{"compound": "tetragonal rutile SnO2 (100)", "system": "slab thickness = 11.9 Å", "method": "DFT-PBEsol", "E_surf [J/m2]": 1.30}
{"compound": "Zn2SeTe", "space_group": "P3m1", "system": "(11-20) surface, 4.2 Å film", "method": "DFT-r2SCAN", "E_surf [J/m2]": 0.24}
{"compound": "palladium telluride (PdTe2)", "space_group": "P-3m1", "system": "(10-10) surface, slab thickness = 17.5 Å", "method": "SevenNet-0 (machine-learned potential)", "E_surf [J/m2]": 0.17}
{"compound": "nickel sulfide (NiS)", "space_group": "P42/mmc", "system": "(101) surface, slab thickness = 14.2 Å", "method": "DFT (LDA)", "remark": "doubtful: it includes the strain energy of another functional's geometry", "E_surf [J/m2]": 0.71}
{"compound": "Y2OTe2 (11-20)", "space_group": "P-6m2", "system": "slab thickness = 4.0 Å", "method": "DFT-PBE", "E_surf [J/m2]": 0.50}
{"compound": "intermetallic ThCd2 (11-20)", "space_group": "P6/mmm", "system": "slab thickness = 15.1 Å", "method": "r2SCAN+SOC", "remark": "doubtful: it includes the strain energy of another functional's geometry", "E_surf [J/m2]": 1.07}
{"compound": "Ga5As2Sb3 (100)", "space_group": "Imm2", "system": "slab thickness = 4.2 Å", "method": "WC", "remark": "doubtful: it includes the strain energy of another functional's geometry", "E_surf [J/m2]": 0.51}
{"compound": "GaSb-I (110)", "system": "slab thickness = 13.0 Å", "method": "PET-OMAD-S (machine-learned potential)", "E_surf [J/m2]": 0.52}
{"compound": "intermetallic Ni2Cu3 (001)", "space_group": "Immm", "system": "slab thickness = 19.0 Å", "method": "DFT-PBEsol", "remark": "doubtful: it includes the strain energy of another functional's geometry", "E_surf [J/m2]": 3.13}
{"compound": "BeNi", "space_group": "Pm-3m", "system": "(110) surface, 11.0 Å film", "method": "DFT-PBEsol", "E_surf [J/m2]": 2.59}
{"compound": "cesium strontium bromide (CsSrBr3)", "space_group": "Pnma", "system": "(001) surface, slab thickness = 12.1 Å", "method": "WC", "remark": "doubtful: it includes the strain energy of another functional's geometry", "E_surf [J/m2]": 0.25}
{"compound": "β-MoSi2 (0001)", "space_group": "P6222", "system": "slab thickness = 4.4 Å", "method": "revPBE", "remark": "doubtful: it includes the strain energy of another functional's geometry", "E_surf [J/m2]": 1.93}
{"compound": "cubic BAs (110)", "system": "slab thickness = 20.4 Å", "method": "DFT-PBEsol", "remark": "doubtful: it includes the strain energy of another functional's geometry", "E_surf [J/m2]": 1.67}
{"compound": "Fe (110)", "space_group": "Fm-3m", "system": "slab thickness = 6.0 Å", "method": "revPBE", "remark": "doubtful: it includes the strain energy of another functional's geometry", "E_surf [J/m2]": 2.99, "experiment": "Fe (δ, Im-3m): mean surface energy 1.91 J/m² (at melting point, in argon, zero creep)"}
{"compound": "rubidium sodium fluoride (RbNaF2)", "space_group": "P4/mmm", "system": "(110) surface, slab thickness = 5.3 Å", "method": "DFT-PBEsol", "E_surf [J/m2]": 0.10}
{"compound": "molybdenum ruthenium germanide (MoRuGe2)", "space_group": "P21", "system": "(100) surface, slab thickness = 4.9 Å", "method": "DFT-PBE", "remark": "doubtful: it includes the strain energy of another functional's geometry", "E_surf [J/m2]": 1.64}